Calculated properties

| Formula | Space group | Case | Theory | Remark | Result |
|---|---|---|---|---|---|
| alpha-As2Se3 | - | As-site Sn, 4e Wyckoff site, 3 Se neighbours, mean distance 2.42 Å | r2SCAN+rVV10 | - | Bader charge of the Sn atom in charge state +1 1.21 e; Bader charge of the Sn atom in charge state 0 1.02 e; Bader charge of the Sn atom in charge state -1 0.88 e |
| gaseous Se(SiMe3)F | - | name: fluoro(trimethylsilyl)selenium | B2GP-PLYP-D3(BJ)//ωB97X-D3(BJ) | not checked against measurements | VIE 8.79 eV; AIE 8.47 eV; electron affinity at the fixed neutral geometry 0.11 eV; adiabatic electron affinity including structural rearrangement of the anion 2.00 eV; VDE (rearranged anion) 3.73 eV |
| an extra Zn atom in amorphous SiOₓ with x = 1.5 | - | Fermi level at mid-gap | HSE06 on r2SCAN geometries | not checked against measurements; the glass is a bond-switching model; no lower charge was tried | charge state with the lowest formation energy 0.00 e |
| titanium substituted for nickel at the (110) twin boundary in MnP-structured NiSi | - | boundary loaded with 2.94 solute atoms per nm² | r2SCAN meta-GGA | - | nearest-neighbor Ti-Si distance (shortest) 2.45 Å; nearest-neighbor Ti-Ni distance (shortest) 2.49 Å; Bader charge of the Ti solute 1.29 e; dilation normal to the GB plane relative to the clean GB 0.19 Å |
| α-cristobalite SiO2(101) with 4.9 single silanols per nm² | - | etch step (*O)2SnF2 + HF(g) + H2O(g) → (*O)SnF3···*OH + H2O(g) (HF adding across the Sn-O back bond, with H2O as the proton's relay; once the site has reacted with 1 HF; Sn in place of the reacting Si atom; the site also has a dative bond to *OH), 1.63 nm² cell | r2SCAN+rVV10 | not checked against measurements; the product is barely a minimum | adsorbed product complex energy with respect to the isolated reactants -1.51 eV; desorption energy of the gas-phase product 0.62 eV |
| monoclinic HfO2 | P2_1/c | Hf-site Si, spin-polarized, total moment 0 μB at charge state 0 and 1 μB at charge state -1, not the lowest-energy structure but a metastable one at charge state 0 | r2SCAN meta-GGA | such energies were too low in their lab check | vertical photoionisation energy for electron release from charge state -1 2.69 eV |
| beta-LiPb | - | - | DFT (PBEsol) | not checked against measurements; the lattice has imaginary phonons at 295 K in one or more functionals | SF, summed over both spins 36.8 Å⁻²; average Fermi velocity 14.8 ×10⁵ m/s; DOS at EF 0.340 states/(eV atom) |
| otherwise H-covered Si(001)-2×1 with unrebonded SB steps | - | reaction SiH2CH3* + H* → SiH2* + CH4(g) (elimination from an adsorbed fragment; the group's CH3 leaves with the other site's H) at two neighbouring atoms of a step's edge (Si-SiH2CH3 and Si-H), 4.73 nm² cell | HSE06-D3(BJ)//r2SCAN+rVV10 with a ωB97M-V cluster correction | not checked against measurements | reaction barrier 3.09 eV |
| rutile SnO2 | P4_2/mnm | Sn-site Fe, charge -1, spin 5/2, about D2h symmetry, nucleus: Sn with 6 O at 2.05 to 2.07 Å, 4.76 Å from the atom with the most spin, mean of 4 alike | PBEsol on HSE06 geometries | the isotropic part lacks core polarization | isotropic ¹¹⁹Sn hyperfine coupling constant A_iso -1.22 MHz; ¹¹⁹Sn dipolar hyperfine coupling T (A∥ = a_iso + 2T) -0.24 MHz |
| zinc-blende SiGe | F-43m | vacancy of Si, an ordered alloy, charge -3, spin 1/2, about C2v symmetry, nucleus: Si with 4 Ge at 2.41 to 2.47 Å, 2.47 Å from the atom with the most spin, mean of 2 alike | r2SCAN on HSE06 geometries | the isotropic part lacks core polarization | Fermi-contact hyperfine coupling a for silicon-29 -56.8 MHz; b(²⁹Si) (A∥ = a + 2b) -6.89 MHz |
| pristine C54 TiSi2(001) | - | - | PBEsol on r2SCAN+rVV10 geometries | the thin slab distorts; the surface is metastable, as it has a lower form | vacuum work function 3.8 eV |
| non-crystalline InGaZnO4 formed by cooling at 3 kelvin per picosecond | - | Ga atom (bonded to 4 O; to 5 O without the defect; 3.74 Å from the defect) at an O vacancy holding one H (charge +1; as H on metal; the missing O was bonded to 2 Ga and 2 Zn; nearest metals Zn at 1.6 Å, Zn at 2.2 Å, Ga at 2.3 Å, Ga at 2.6 Å and Ga at 3.5 Å) | r2SCAN meta-GGA | such values missed their lab check; a learned potential made the glass; the sign means little, as η is near 1 | ⁷¹Ga C_Q -16.5 MHz; electric-field-gradient (EFG) asymmetry η 0.94 |